compound, symmetry, case, method, remark, result
YZr3Al8, "P3m1, No. 156", -, AM05, -, formation enthalpy -0.53 eV per atom
Mn8SeTe7, P3m1, -, DFT (PBEsol), not the ground state, formation enthalpy 0.13 eV per atom
CsRbNaAlH6, F-43m, +1% biaxial strain in the (001) plane, DFT (PBEsol), -, volume per atom 14.7 Å³ per atom
Y3AlN, "Pm-3m, No. 221", -, PET-OMat-S (machine-learned potential), -, volume per atom 21.8 Å³ per atom
SrAs2O6, "P-31m, No. 162", -, DFT (PBEsol), -, formation enthalpy -1.87 eV per atom
AgCd2AlS4, "I-42m, No. 121", -, DD-r²SCANH, -, calculated minimum direct band gap 3.034 eV
Pt2Cu3Ni3, "Fmmm, No. 69", -, HSEsol, doubtful, bulk modulus K 186 GPa
TaNb2Mo, "Immm, No. 71", -, hybrid DFT (HSE06), doubtful: it includes the strain energy of another functional's geometry, formation enthalpy -0.12 eV per atom
TaAu2Cu, P4/mmm, -, mBEEF, -, formation enthalpy -0.12 eV per atom
HfSn3SSe7, "P3m1, No. 156", +2.4% (0001) biaxial strain, r²SCAN+D3(BJ), -, ε_zz (z normal to the (0001) plane) -1.861 %
Pb3SnSe4, "R-3m, No. 166", -3% (0001) biaxial strain, HISS, -, volume per atom 27.7 Å³ per atom
B4N2AsP, "Pm, No. 6", -, rSCAN, -, formation enthalpy -0.19 eV per atom